First-principles data

At the r²SCAN + SOC level, TlAgHg2Cl8 (P-1) shows a spin-orbit-induced spin splitting in the valence band of 0.00 meV, a spin-splitting parameter α of the valence band of 0.00 eV Å, an energy separation of the spin-split conduction bands of 0.00 meV and a spin-splitting parameter α of the conduction band of 0.00 eV Å.
At the r²SCAN + SOC level, CsSr2TaO5 (Immm) shows a spin-orbit-induced spin splitting in the valence band of 0.00 meV, a spin-splitting parameter α of the valence band of 0.00 eV Å, an energy separation of the spin-split conduction bands of 0.00 meV and a spin-splitting parameter α of the conduction band of 0.00 eV Å.
According to r²SCAN + SOC, Sr2GeS4 (Pnma) has a spin-orbit-induced spin splitting in the valence band of 0.00 meV, a spin-splitting parameter α of the valence band of 0.00 eV Å, an energy separation of the spin-split conduction bands of 0.00 meV and a spin-splitting parameter α of the conduction band of 0.00 eV Å.
According to r²SCAN + SOC, C8H8O (P21/c) has a spin-orbit-induced spin splitting in the valence band of 0.00 meV, a spin-splitting parameter α of the valence band of 0.00 eV Å, an energy separation of the spin-split conduction bands of 0.00 meV and a spin-splitting parameter α of the conduction band of 0.00 eV Å.
According to r²SCAN + SOC, K2Ce(PO4)2 (I41/amd) has a spin-orbit-induced spin splitting in the valence band of 0.00 meV, a spin-splitting parameter α of the valence band of 0.00 eV Å, an energy separation of the spin-split conduction bands of 0.00 meV and a spin-splitting parameter α of the conduction band of 0.00 eV Å.
At the r²SCAN + SOC level, BaTiP2S8 (P-3) shows a spin-orbit-induced spin splitting in the valence band of 0.00 meV, a spin-splitting parameter α of the valence band of 0.00 eV Å, an energy separation of the spin-split conduction bands of 0.00 meV and a spin-splitting parameter α of the conduction band of 0.00 eV Å.
At the r²SCAN + SOC level, AcAgOS (P4/nmm) shows a spin-orbit-induced spin splitting in the valence band of 0.00 meV, a spin-splitting parameter α of the valence band of 0.00 eV Å, an energy separation of the spin-split conduction bands of 0.00 meV and a spin-splitting parameter α of the conduction band of 0.00 eV Å.
At the r²SCAN + SOC level, RbSbSeS (P-1) shows a spin-orbit-induced spin splitting in the valence band of 0.00 meV, a spin-splitting parameter α of the valence band of 0.00 eV Å, an energy separation of the spin-split conduction bands of 0.00 meV and a spin-splitting parameter α of the conduction band of 0.00 eV Å.
At the r²SCAN + SOC level, Na3LuBr6 (P-31c) shows a spin-orbit-induced spin splitting in the valence band of 0.00 meV, a spin-splitting parameter α of the valence band of 0.00 eV Å, an energy separation of the spin-split conduction bands of 0.00 meV and a spin-splitting parameter α of the conduction band of 0.00 eV Å.
According to r²SCAN + SOC, C14H13N3O4S2 (P-1) has a spin-orbit-induced spin splitting in the valence band of 0.00 meV, a spin-splitting parameter α of the valence band of 0.00 eV Å, an energy separation of the spin-split conduction bands of 0.00 meV and a spin-splitting parameter α of the conduction band of 0.00 eV Å.
According to r²SCAN + SOC, C6H10N4O4 (P-1) has a spin-orbit-induced spin splitting in the valence band of 0.00 meV, a spin-splitting parameter α of the valence band of 0.00 eV Å, an energy separation of the spin-split conduction bands of 0.00 meV and a spin-splitting parameter α of the conduction band of 0.00 eV Å.
At the r²SCAN + SOC level, SrLaGaS4 (P21/m) shows a spin-orbit-induced spin splitting in the valence band of 0.00 meV, a spin-splitting parameter α of the valence band of 0.00 eV Å, an energy separation of the spin-split conduction bands of 0.00 meV and a spin-splitting parameter α of the conduction band of 0.00 eV Å.
According to r²SCAN + SOC, K2IrCl5·H2O (Pnma) has a spin-orbit-induced spin splitting in the valence band of 0.00 meV, a spin-splitting parameter α of the valence band of 0.00 eV Å, an energy separation of the spin-split conduction bands of 0.00 meV and a spin-splitting parameter α of the conduction band of 0.00 eV Å.
According to r²SCAN + SOC, Cs3Br3F (C2/m) has a spin-orbit-induced spin splitting in the valence band of 0.00 meV, a spin-splitting parameter α of the valence band of 0.00 eV Å, an energy separation of the spin-split conduction bands of 0.00 meV and a spin-splitting parameter α of the conduction band of 0.00 eV Å.
According to r²SCAN + SOC, ZnIn2Cl8 (C2/m) has a spin-orbit-induced spin splitting in the valence band of 0.00 meV, a spin-splitting parameter α of the valence band of 0.00 eV Å, an energy separation of the spin-split conduction bands of 0.00 meV and a spin-splitting parameter α of the conduction band of 0.00 eV Å.
According to r²SCAN + SOC, Pb4GeS5 (I4) has a spin-orbit-induced spin splitting in the valence band of 82 meV, a spin-splitting parameter α of the valence band of 1.7 eV Å, an energy separation of the spin-split conduction bands of 160 meV and a spin-splitting parameter α of the conduction band of 2.4 eV Å.
At the r²SCAN + SOC level, Sr(PF6)2 (P-4m2) shows a spin-orbit-induced spin splitting in the valence band of 0.00 meV and an energy separation of the spin-split conduction bands of 0.00 meV.
According to r²SCAN + SOC, RbNaMoO4 (P21/m) has a spin-orbit-induced spin splitting in the valence band of 0.00 meV, a spin-splitting parameter α of the valence band of 0.00 eV Å, an energy separation of the spin-split conduction bands of 0.00 meV and a spin-splitting parameter α of the conduction band of 0.00 eV Å.
At the r²SCAN + SOC level, FrKHfO3 (Cmcm) shows a spin-orbit-induced spin splitting in the valence band of 0.00 meV, a spin-splitting parameter α of the valence band of 0.00 eV Å, an energy separation of the spin-split conduction bands of 0.00 meV and a spin-splitting parameter α of the conduction band of 0.00 eV Å.
According to r²SCAN + SOC, Rb6PoO6 (R-3) has a spin-orbit-induced spin splitting in the valence band of 0.00 meV, a spin-splitting parameter α of the valence band of 0.00 eV Å, an energy separation of the spin-split conduction bands of 0.00 meV and a spin-splitting parameter α of the conduction band of 0.00 eV Å.
According to r²SCAN + SOC, KCuC2 (P42/mmc) has a spin-orbit-induced spin splitting in the valence band of 0.00 meV, a spin-splitting parameter α of the valence band of 0.00 eV Å, an energy separation of the spin-split conduction bands of 0.00 meV and a spin-splitting parameter α of the conduction band of 0.00 eV Å.
According to r²SCAN + SOC, Zn3SnF8 (Cm) has a spin-orbit-induced spin splitting in the valence band of 5 meV, an energy separation of the spin-split conduction bands of 6 meV and a spin-splitting parameter α of the conduction band of 0.11 eV Å.
According to r²SCAN + SOC, frolovite (Ca[B(OH)4]2) has a spin-orbit-induced spin splitting in the valence band of 0.00 meV, a spin-splitting parameter α of the valence band of 0.00 eV Å, an energy separation of the spin-split conduction bands of 0.00 meV and a spin-splitting parameter α of the conduction band of 0.00 eV Å.
At the r²SCAN + SOC level, Tl4BrCl3 (Pmmm) shows a spin-orbit-induced spin splitting in the valence band of 0.00 meV, a spin-splitting parameter α of the valence band of 0.00 eV Å, an energy separation of the spin-split conduction bands of 0.00 meV and a spin-splitting parameter α of the conduction band of 0.00 eV Å.
At the r²SCAN + SOC level, YAl3O6 (C2/c) shows a spin-orbit-induced spin splitting in the valence band of 0.00 meV, a spin-splitting parameter α of the valence band of 0.00 eV Å, an energy separation of the spin-split conduction bands of 0.00 meV and a spin-splitting parameter α of the conduction band of 0.00 eV Å.
At the r²SCAN + SOC level, C16H17N3O2 (P-1) shows a spin-orbit-induced spin splitting in the valence band of 0.00 meV, a spin-splitting parameter α of the valence band of 0.00 eV Å, an energy separation of the spin-split conduction bands of 0.00 meV and a spin-splitting parameter α of the conduction band of 0.00 eV Å.
At the r²SCAN + SOC level, Na2LiGaP2 (Ibam) shows a spin-orbit-induced spin splitting in the valence band of 0.00 meV, a spin-splitting parameter α of the valence band of 0.00 eV Å, an energy separation of the spin-split conduction bands of 0.00 meV and a spin-splitting parameter α of the conduction band of 0.00 eV Å.
At the r²SCAN + SOC level, CuSi2P3 (Cc) shows a spin-orbit-induced spin splitting in the valence band of 1 meV and an energy separation of the spin-split conduction bands of 0.00 meV.
At the r²SCAN + SOC level, Sr4HfTi3O12 (Cmmm) shows a spin-orbit-induced spin splitting in the valence band of 0.00 meV, a spin-splitting parameter α of the valence band of 0.00 eV Å, an energy separation of the spin-split conduction bands of 0.00 meV and a spin-splitting parameter α of the conduction band of 0.00 eV Å.
According to r²SCAN + SOC, Sr7GeN6 (Pbcn) has a spin-orbit-induced spin splitting in the valence band of 0.00 meV, a spin-splitting parameter α of the valence band of 0.00 eV Å, an energy separation of the spin-split conduction bands of 0.00 meV and a spin-splitting parameter α of the conduction band of 0.00 eV Å.
According to r²SCAN + SOC, C15H11F2NO (P-1) has a spin-orbit-induced spin splitting in the valence band of 0.00 meV, a spin-splitting parameter α of the valence band of 0.00 eV Å, an energy separation of the spin-split conduction bands of 0.00 meV and a spin-splitting parameter α of the conduction band of 0.00 eV Å.
At the r²SCAN + SOC level, C20H18CdN8O10 (P-1) shows a spin-orbit-induced spin splitting in the valence band of 0.00 meV, a spin-splitting parameter α of the valence band of 0.00 eV Å, an energy separation of the spin-split conduction bands of 0.00 meV and a spin-splitting parameter α of the conduction band of 0.00 eV Å.